Simulation summary

## Ru4RhAl5 (space group P4/m)
LDA results
density of states within about 0.2 eV of the Fermi level: 0.694 states/eV per atom

## monoclinic MgInAlSe2S2 (space group C2)
r2SCAN results
mean electron effective mass: 0.27 m_e

## NaCl-type gallium nitride
TASK results
theoretical band gap: 1.82 eV
experiment: GaN (wurtzite, P63mc): band gap 3.45 eV (298 K)

## ZrPtSn (space group F-43m), -1.5% uniaxial strain along [001]
HSE06 results
theoretical smallest direct gap: 2.114 eV
energy relative to the unstrained cell: 2.697 meV/atom
uniaxial stress, positive in tension: -2.653 GPa